With rev-vdW-DF2, we obtain for a (100)-oriented surface of cubic RhAl (rhodium aluminide) (space group No. 221) (outer planes as cut: Rh/Al/Rh/Al at depths of 0.0/1.5/3.0/4.5 Å) (remark: not checked against measurements) a surface energy (at mid-range chemical potentials) of 3.1 J/m^2, a surface energy (Al-poor limit) of 2.3 J/m^2 and a surface energy (Al-rich limit) of 4.0 J/m^2. With ωB97X-D3(BJ), we obtain for gaseous SrH2⁻ (doublet, anion of: strontium dihydride) a zero-point vibrational energy of 0.150 eV. With ωB97X-D3(BJ), we obtain for the exit-channel complex of the gas-phase TiBr$_{4}$ + AlI$_{3}$ → TiBr$_{3}$I + AlBrI$_{2}$ ligand exchange (multiplicity = 1) a d(Al–Br) for the bond formed by the reaction of 2.37 Å and a MBO of the Al–Br bond that forms in the reaction of 0.74. With transition-state theory on rev-vdW-DF2//r2SCAN+rVV10, we obtain for the reaction HfCp(NMe2)3 → Hf(C5H5)(NMe2)2* + NMe2* (HfCp(NMe2)3 = (cyclopentadienyl)tris(dimethylamido)hafnium) at a full inhibitor layer of thiophene (bound by thiophene → C4H4S*; 2.5 per nm²) on pristine Ru(0001) (1.57 nm² surface unit cell, gas-phase pressure of 10 Pa) (remark: not checked against measurements; the product can fall back, so it assumes a further step that takes 1 s; with estimated vibrations) a base-10 logarithm of the per-site net rate in s⁻¹ at 150 °C, assuming no competing reactions of -29.1, a base-10 logarithm of the per-site net rate in s⁻¹ at 250 °C, assuming no competing reactions of -27.5 and a base-10 logarithm of the per-site net rate in s⁻¹ at 350 °C, assuming no competing reactions of -26.3. Calculations on the gas-phase reaction ScEtCl2 → ScCl2 + Et with ωB97M(2)//PBE0-D3(BJ) (remark: not checked against measurements) yield a bond dissociation enthalpy (BDE) at 298 K of 279.1 kJ mol⁻¹. With a collision-limit estimate on PBE0-D3(BJ) with Lindemann falloff, we obtain for the gas-phase reaction CH3N(CH3)CH2CHNCH3 → CH3NCHCH2 + N(CH3)2 (remark: not checked against measurements) an upper-limit log10 k (k in s⁻¹) at 300 °C with 100 Pa of N$_{2}$ as bath gas of -3.7. With r2SCAN+rVV10 on r2SCAN geometries, we obtain for interstitial Al in amorphous SiO$_{2}$ (average of the lowest-energy sites of the cells) (remark: not checked against measurements; a learned potential made the glass) an ε(3+/1+) − E$_{v}$ of 1.62 eV and an ε(1+/0) − E$_{v}$ of 4.09 eV. With r2SCAN, we obtain for breithauptite (nickel monoantimonide) a lattice parameter a of 3.9318 Å and a c-axis length of 5.1175 Å. In the lab, NiSb (P63/mmc) shows a = 3.95 Å (NiAs type). With ωB97M-V//ωB97X-D3(BJ), we obtain for the gas-phase dissociation CO2 → CO + O (remark: not checked against measurements) a bond dissociation energy (BDE) at 0 K of 5.44 eV. With r2SCAN, we obtain for an extra O atom in amorphous Ru72B28 (in one cell, at the highest saddle of the easiest endless path, with nearby atoms Ru 1.94, Ru 1.95, Ru 2.00, Ru 2.46 Å away, without zero-point energy) (remark: not checked against measurements; for H in metallic glasses such barriers are mostly above the measured ones; a learned potential made the glass) a permeation activation energy (per atom, referenced to gas-phase triplet O$_{2}$) of 1.01 eV and a diffusivity activation energy (E$_{a}$) of 1.51 eV. Calculations on gaseous InBr3(SMe2) (name: tribromo(dimethyl sulfide)indium) with ωB97M-V//ωB97X-D3(BJ) (remark: not checked against measurements; DFT may falsely share the charge between the ion's pieces) yield an ionization energy (adiabatic, cation in loosely held pieces) of 9.07 eV. Calculations on 1,3-diisopropylimidazol-2-ylidene adsorbed on a-SiO$_{2}$ slab with 4.1 surface OH per nm² (1.45 nm² surface unit cell, gas-phase pressure of 10 Pa) with transition-state theory on r2SCAN+rVV10 (remark: not checked against measurements; one patch of a glass that a learned potential made; the slab has a lower form) yield a log10 of the equilibrium fractional coverage by the intact molecule at 250 °C, ignoring reactions of -0.1.